Calculations on a neutral Ni vacancy in MoNiP (space group P-62m) (Ni-rich) with r2SCAN yield an E_f of 0.83 eV.
With r2SCAN+rVV10, we obtain for the point defect Vac(In)^{×} in Ba5In4Te4S7 (space group No. 44) (4d site (0, 0.3, 0.63), under In-rich conditions) an E_f of 3.29 eV.
Calculations on the point defect Vac(Fe)^{×} in triiron nitride (space group No. 20) (4a site (0.16, 0, 0), Fe-rich conditions) with r2SCAN yield an E_f of 0.76 eV.
With r2SCAN, we obtain for a neutral Ga vacancy in ZrNb3Ga2C2 (space group P3m1) (site 1a at 0 0 0.66, Ga-rich) an E_f of 2.54 eV.
Calculations on a neutral Mn vacancy in MnB4 (space group Pnnm) (Mn-rich) with r2SCAN yield an E_f of 3.31 eV.
With r2SCAN, we obtain for the point defect Vac(Pd)^{×} in Sc5Pd4Ag (space group No. 123) (Wyckoff position 2h (0.5, 0.5, 0.1), in the Pd-rich limit) an E_f of 2.18 eV.
With r2SCAN, we obtain for the point defect Vac(Zr)^{×} in orthorhombic zirconium(IV) nitride (Wyckoff position 4c at (0.23, 0.25, 0.85), Zr-rich limit) an E_f of 9.64 eV.
Calculations on the point defect Vac(F)^{×} in cubic scandium fluoride (in the fluorine-rich limit) with r2SCAN yield an E_f of 6.83 eV.
With r2SCAN, we obtain for the point defect Vac(Zn)^{×} in beta-zinc pyrophosphate (in the zinc-rich limit) an E_f of 6.81 eV.
Calculations on the point defect Vac(Fe)^{×} in FeIr3 (space group No. 221) (in the iron-rich limit) with r2SCAN yield an E_f of 2.57 eV.
Calculations on a neutral As vacancy in BaCr2As2 (space group I4/mmm) (As-rich) with r2SCAN yield an E_f of 2.91 eV.
With r2SCAN, we obtain for the point defect Vac(N)^{×} in Gd3ONSe2 (space group No. 12) (in the nitrogen-rich limit) an E_f of 3.87 eV.